Simulation summary

1. Cs₂NbBr₂I₄ [I4/mmm]: vdW-DF-C09 near-Fermi-level density of states (DOS, window half-width ≈ 0.4 eV) 0.778 states/eV per atom
2. LiCu₂TaSe₄ [P4̄2m], tungsten replacing tantalum (WTa), 1 out of 4: DFT-r2SCAN substitution energy E_sub 2.48 eV
3. (010)-oriented Ba₃Ag₂Sn₂ surface [C2/m], 9.9 Å slab: DFT-HSE06 (remark: doubtful: it includes the strain energy of another functional's geometry) γ_surf 0.58 J/m^2
4. MgHg₂Te₃ [Cm], iodine replacing tellurium (ITe) (next to 2 Hg and 2 Mg), 1 out of 18: AM05 (remark: doubtful: it includes the strain energy of another functional's geometry) substitution energy E_sub 0.35 eV
5. Ag₂Cu₂O₃ [C222]: DFT-r2SCAN total spin moment per cell 7.957 Bohr magnetons, maximum local spin moment 0.644 Bohr magnetons
6. MoPt₂Cu [P4/mmm], rhenium replacing molybdenum (ReMo), 1 out of 8: DFT-PBEsol near-Fermi-level density of states (DOS, window half-width ≈ 0.4 eV) 0.565 states/eV per atom
7. BaZn₂Si₂ [I4/mmm], neutral silicon on the zinc site (SiZn), 25-atom cell, chemical potentials of the pure elements: DFT-HSE06 (remark: doubtful: it includes the strain energy of another functional's geometry) ΔEf 1.01 eV
8. FeGeO3 clinopyroxene [C2/c], (001) surface, 10.0 Å film: DFT-HSE06 (remark: doubtful: it includes the strain energy of another functional's geometry) γ_surf 1.01 J/m^2
9. Mn₂Co₂Ni₅ [C2/m]: DFT-PBEsol volume 10.7 Å³/atom
10. (111)-oriented Pd₆BBi₂ surface [Fm3̄m], 14.5 Å slab: DFT-PBEsol (remark: doubtful) near-Fermi-level density of states (DOS, window half-width ≈ 0.2 eV) 0.558 states/eV per atom
11. Ag₂GaAl₆ [C2/m], neutral oxygen interstitial (Oᵢ), 27-atom cell, chemical potentials of the pure elements: DFT-HSE06 (remark: doubtful: it includes the strain energy of another functional's geometry) ΔEf -3.34 eV
12. (100)-oriented NbFeNi₂ surface [I4/mmm], 5.4 Å slab: DFT-PBEsol work function φ 4.49 eV
13. MgIrCu₂ [P4/mmm], neutral magnesium on the copper site (MgCu), supercell size: 32 atoms: DFT-r2SCAN near-Fermi-level density of states (DOS, window half-width ≈ 0.4 eV) 0.450 states/eV per atom
14. (112̄0)-oriented Y₃Se₂ surface [R3̄c], 13.7 Å slab: DFT-PBEsol average nearest-neighbor distance 2.740 Å, separation of the film's two opposite outermost atomic planes 11.70 Å, minimum interatomic distance 2.650 Å
15. delta-Al₃Ni₂, arsenic replacing aluminum (AsAl) (11-fold site), 1 out of 18: DFT-r2SCAN substitution energy E_sub 0.64 eV
16. MnPd₆Ni [P4/mmm]: DFT-r2SCAN (remark: doubtful: the run may have ended in a false, metastable or unconverged electronic or spin state) near-Fermi-level density of states (DOS, window half-width ≈ 0.4 eV) 0.931 states/eV per atom, spin polarization near the Fermi level -46.16 %